First-principles data

K on Ti's site in Ti2AlC (P63/mmc) was studied in optB86b-vdW on r2SCAN geometries (remark: not checked against measurements), where its solution energy (against bulk K and bulk Ti) equals 6.08 eV.

Cl loss from adsorbed SiH$_{3}$Cl to give SiH$_{3}$* and Cl* on the Co/Si termination of CoSi(100) after preadsorption of 3.4 CO/nm² (cell cross-section 1.17 nm^2) was studied in RPBE//rev-vdW-DF2 (remark: it may split as it lands; the barrier may be too high, as the path starts above the reactants' lowest state), where its activation barrier from the adsorbed reactant equals 0.57 eV.

Within ωB97M-V//ωB97X-D3(BJ), the gas-phase dissociation HfCl3(hmds)⁻ → HfCl3⁻ + hmds (hmds: bis(trimethylsilyl)amido) (remark: not checked against measurements) is found to have a dissociation energy at 0 K of 4.63 eV.

Within r2SCAN+rVV10//rev-vdW-DF2, the dissociation of MoO$_{2}$Br$_{2}$* into MoOBr$_{2}$* and O* on the Si-terminated (112) surface of tetragonal MoSi$_{2}$ precovered with 16.9 Si/nm² (cell cross-section 1.24 nm^2) (remark: the same calculation in rev-vdW-DF2 missed its lab check on clean surfaces' barriers; the surface itself rearranges; the layer rearranges into a lower form than its reference; the layer has a lower arrangement that the search missed; the barrier may be too high, as the path starts above the reactants' lowest state; counts from the reactant's rearranged layer; the top may be too high, as its layer is in a higher form than the reactant's) is found to have an activation barrier from the adsorbed reactant of 0.64 eV.

Within r2SCAN, an O atom (bonded to 3 Ga; 3.92 Å from the defect) at interstitial H (charge +1; as a hydroxyl; nearest metals Ga at 2.4 Å, Ga at 2.4 Å, Ga at 2.8 Å, Ga at 3.0 Å and Ga at 3.1 Å) in amorphous Ga-Zn oxide (Ga:Zn = 5:1) (remark: not checked against measurements; a learned potential made the glass; without the cell's charged background, about 0.2 eV higher per unit of positive charge; with the core hole its sign may differ) is found to have an initial-state O 1s binding-energy shift (relative to its element's mean in the defect-free film) of 0.12 eV and an initial-state O 1s binding-energy shift (relative to the same atom without the defect) of 0.08 eV.

V_O with NH added, near the amorphous HfO$_{2}$/amorphous SiO$_{2}$ interface (depth in a-HfO$_{2}$ = 1.2 Å, relative to interface 1) was studied in HISS (remark: one site in one model; a metastable level in HSE06; the passivant doesn't stay bonded at the defect; the defect moves or rebonds away from this site; includes a wider rearrangement of the stack; an unsure charge correction; the same calculation in HSE06 missed its lab check), where its transition level above valence band of amorphous HfO2 (+4/+3) equals 2.45 eV.

Within DD-r2SCAN, C on O's site next to Y on Hf's site in HfO2 (Pca21) (in its lowest form at each charge) (remark: its two charges lie on unlike sites or axes; not checked against measurements) is found to have a transition level above valence band (+1/0) of 3.50 eV, a pressure coefficient of the transition level's height above the valence band (+1/0) of -7 meV/GPa and a pressure coefficient of the transition level's depth below the conduction band (+1/0) of 19 meV/GPa.

the reaction Rh(EtCp)(chd)* → Rh(cyclo[CH2CHCHCHCHCH])(EtCp)* + H* on Rh(111) precovered with 5.7 NH per nm² (1.57 nm² cell, chd: 1,3-cyclohexadiene) was studied in optB88-vdW//rev-vdW-DF2 (remark: the same calculation in rev-vdW-DF2 missed its lab check on clean surfaces' barriers), where its activation barrier from the adsorbed reactant equals 1.38 eV and its energy of the transition state relative to the gas-phase reactant equals 0.16 eV.